Calculated properties

monoclinic Ba5Mg4In4 in C2/m, #12 by PET-OMAD-S (machine-learned potential) → formation energy -0.30 eV/atom
monoclinic Mo3Al8 in C2/m, #12, (1 0 0) surface plane, 4.5 Å film by HSEsol → work function 3.99 eV
cubic Sc3ZrO in Pm-3m, #221, neutral oxygen vacancy, 35-atom cell by r2SCAN → mean outward shift of the defect site's first shell of neighbours 0.171 Å, largest shift of a host atom 0.187 Å
rhombohedral Ga2Al3N4P in R3m, #160, carbon substitutional on nitrogen (site 3 of 4), 1 in 12 by r2SCAN-L (remark: doubtful: it includes the strain energy of another functional's geometry) → substitution energy 1.68 eV
orthorhombic RbKAlF5 in Pmmm, #47, thallium substitutional on potassium, 1 in 4 by r2SCAN → lattice constant a 3.728 Å, lattice constant b 5.972 Å, lattice constant c 6.222 Å, mean distance from the doped site to its 10 nearest neighbours 2.898 Å, change in volume per atom 1.796 %
tetragonal FeRh5Pt4 in P4/mmm, #123, (1 1 0) surface plane, 7.7 Å film by PBEsol (remark: not the ground state) → mean distance to the nearest neighbour 2.621 Å, distance between the film's outermost nuclei 5.665 Å, shortest distance between two atoms 2.487 Å
orthorhombic Ba2CuZn3Sn4 in C222, #21, aluminum substitutional on tin (site 1 of 3), 1 in 12 by r2SCAN (remark: doubtful) → substitution energy 0.32 eV
hexagonal Ti5Ge3 in P6_3/mcm, #193, iron substitutional on titanium (8-fold site), 1 in 20 by r2SCAN → lattice constant a 7.523 Å, lattice constant c 5.184 Å, mean distance from the doped site to its 8 nearest neighbours 2.621 Å, change in volume per atom -0.915 %